Calculated properties

With PET-OMAD-S (machine-learned potential), we obtain for Au3Bi3In2Sn in P3m1 ((0001) in-plane biaxial strain of +1%) a volume of 26.3 Å^3/atom.
With DFT-PBEsol, we obtain for LiMg14FeO16 in P4/mmm a volume of 9.3 Å^3/atom.